DFT results

According to DFT-r2SCAN, the Ta-W-Fe compound TaWFe$_4$ in F-43m has a tantalum site moment of -0.13 μB, a tungsten site moment of 0.25 μB and an iron site moment of 2.49 μB.

At the r²SCAN+rVV10 level, Ba2Sn4Bi5 in C2/m shows a Ba-5d N(E$_F$) per eV per Ba atom of 0.32, a Sn-5s N(E$_F$) per eV per Sn atom of 0.053, a Sn-5p N(E$_F$) per eV per Sn atom of 0.46, a Bi-6s N(E$_F$) per eV per Bi atom of 0.045 and a Bi-6p N(E$_F$) per eV per Bi atom of 0.44.

At the r²SCAN+U level, Li$_2$MnV(PO$_4$)$_2$(OH)$_2$ in P-1 shows a principal component of the electric field gradient at the lithium site of 0.083 ×10²¹ V/m², a Li-site field-gradient asymmetry parameter of 0.56, an abs(C$_Q$) for Li of 0.081 MHz, a highest Li NQR frequency of 0.042 MHz, a principal component of the electric field gradient at the manganese site of -4.34 ×10²¹ V/m² and a Mn-site field-gradient asymmetry parameter of 0.87.

According to DFT-r2SCAN, the Sc-Zn-Sn compound Sc$_5$ZnSn$_3$ in P6$_3$/mcm has an unscreened Drude plasma frequency ħω_p of 2.60 eV, a minimum unscreened plasma energy over polarizations of 2.00 eV, an energy of the lowest plasmon mode of 14.45 eV, a solar energy absorption of an opaque layer of 49 %, a visible transmittance T$_{vis}$ at a film thickness of 10 nm of 28 % and a spectral width of the hyperbolic regime of 0.00 eV.

According to r²SCAN+rVV10, MgCd4Te5 in R3m has a K$_0$ of 42 GPa.

At the DFT-r2SCAN level, SrLa3Al2 in Pmc21 shows a worst-axis resistivity scaling figure of merit ρ$_0$ × λ of 43.5 ×10⁻¹⁶ Ω m².

According to DFT-r2SCAN, MgNiGe$_3$ (magnesium nickel germanide) in Cmmm has a C$_{abs}$/V of a small sphere in water (400–700 nm) of 14 μm²/μm³ and a C$_{abs}$/V of a small sphere in water (700–1350 nm) of 4.9 μm²/μm³.

According to r²SCAN+U, Fr$_2$CuCr$_4$O$_{14}$·2H$_2$O in P-1 has a valence-band separation E$_{v1}$ − E$_{v2}$ within the VBM spin channel of 0.61 eV and a depth of the opposite-spin valence-band top below the VBM of 0.28 eV.

According to DFT-r2SCAN, LaZn2P2 in P-3m1 has a La-5d N(E$_F$) per eV per La atom of 0.98, a La-4f N(E$_F$) per eV per La atom of 0.14, a Zn-3d N(E$_F$) per eV per Zn atom of 0.012 and a P-3p N(E$_F$) per eV per P atom of 0.15.

According to r²SCAN+rVV10, UIrS4 in P2/m has a ΔH$_f$ of -1.1 eV atom⁻¹.

According to DFT-r2SCAN, the Y-Pd-Zn compound Y$_2$PdZn in P2$_1$/m has a real part of the dielectric constant at a wavelength of 633 nm of -7.8 and an absorptive part ε$_2$ of the complex permittivity for 633 nm light of 13.

According to DFT-r2SCAN, the Y-Pd-Ga compound Y$_2$PdGa$_2$ in P4/mbm has an unscreened Drude plasma frequency ħω_p of 3.28 eV, a minimum unscreened plasma energy over polarizations of 2.67 eV, an energy of the lowest plasmon mode of 13.43 eV, a −ε′/ε″ (633 nm) of 0.12, a solar energy absorption of an opaque layer of 45 % and a visible transmittance T$_{vis}$ at a film thickness of 10 nm of 30 %.

According to DFT-HSE06, La$_4$AuBr$_5$ (lanthanum gold bromide) in C2/m has a calculated energy gap of 0.0 eV.

At the DFT-r2SCAN level, the Ba-Sr-Ca compound Ba$_9$Sr$_4$Ca$_2$ in P-3m1 shows a shear modulus of 5.6 GPa, an elastic modulus (E) of 14.2 GPa, a Poisson's ratio ν of 0.27, a mass density of 3.03 g/cm3, a bulk modulus under hydrostatic loading of 10.2 GPa and a universal elastic anisotropy index of 3.0.

According to DFT-r2SCAN, the Dy-Tl compound Dy$_5$Tl$_3$ in P6$_3$/mcm has a reflectivity (450 nm) of 46 %, a reflectivity (550 nm) of 55 %, a reflectivity (633 nm) of 52 % and a reflectivity (650 nm) of 51 %.

At the DFT-r2SCAN level, Ti$_5$TaN$_6$ (titanium tantalum nitride) in C2/m shows a C$_{abs}$/V of a small sphere in water (400–700 nm) of 50 μm²/μm³ and a C$_{abs}$/V of a small sphere in water (700–1350 nm) of 1.1 μm²/μm³.